DFT results

Within LC-ωPBE-D3(BJ)/SMD//B3LYP-D4, HF attack on the germanium model cluster GeH(OH)2-GeH3 with Ge–Ge bond rupture in aqueous solution (3 added explicit waters, c(etchant) = 1 mol/L, along the associative path) (remark: this method missed its lab check) is found to have a ΔGRC relative to isolated reactants (T = 25 °C) of 19.3 kJ/mol, a ΔG for forming the first intermediate, an adduct, from the separate reactants at 25 °C of 60.8 kJ/mol, a G(TS2) − G(separated reactants) for the Ge–Ge bond-breaking step at 25 °C of 159.9 kJ/mol, a relative Gibbs energy ΔG of INT2 (bond cleaved, incoming group bound to the central atom, 25 °C, separated reactants as zero) of 149.4 kJ/mol and a G(product complex) − G(separated reactants) at 25 °C of 4.5 kJ/mol. Within PBE0-D3(BJ)/SMD//B3LYP-D4, the aqueous oxidation of the Si-H bond of SiH-H on an edge of a ten-atom cage cut from silicon and capped with H, as on a (100) face (a cluster model of silicon) by HO2⁻ (microsolvated by 3 additional H2O, c(etchant) = 1 mol/L, oxidation in multiple steps) (remark: this method missed its lab check) is found to have a ΔGRC relative to isolated reactants (T = 25 °C) of 36.0 kJ/mol, a ΔG_TS1 relative to the sum of the isolated reactants (Si–O bond making, T = 25 °C) of 38.7 kJ/mol, a ΔG(INT) vs. separated reactants (adduct, 25 °C) of 15.7 kJ/mol, a Gibbs free energy of TS2 (H–O formation, Si–H and O–O cleavage, H transfer) relative to the separated reactants at 25 °C of 62.1 kJ/mol and a G(product complex) − G(separated reactants) at 25 °C of -409.3 kJ/mol.